crystal	space group	system	theory	remark	enthalpy of formation [eV/atom]
Hf2MnIr	P4/mmm, no. 123	-	PBEsol	-	-0.6
SrAg2Zn	R-3m	-	PET-OMat-S (machine-learned potential)	-	-0.2
Sb2SeTe2	P-1, no. 2	-	LDA	doubtful: it includes the strain energy of another functional's geometry	-0.1
ScSbSeTe2	C2/m	sheet, 1 layer	PET-OMAD-S (machine-learned potential)	doubtful: it includes the strain energy of another functional's geometry	-0.8
RaSr3S4	Cmmm	-	LDA+SOC	-	-2.2
KAlS2	C2/c, no. 15	-	PBEsol	-	-1.3
Cu2HgSiSe2Te2	Fmm2, no. 42	-	MS0	doubtful: it includes the strain energy of another functional's geometry	-0.2
TaIrZn2	F-43m	-	PET-MAD-S 1.6+D3(BJ) (machine-learned potential)	-	-0.3
In2GaP3	Cm, no. 8	-	LDA	-	-0.3
Cu2Al2Se2TeS	P1, no. 1	-	PBEsol+D3(BJ)	doubtful: it includes the strain energy of another functional's geometry	-0.5
MgCd5Y3Ag3	Imm2	-	SevenNet-0 (machine-learned potential)	-	-0.3
Ta2MoGa2	P4/mbm, no. 127	-	PET-OMAD-S (machine-learned potential)	-	-0.2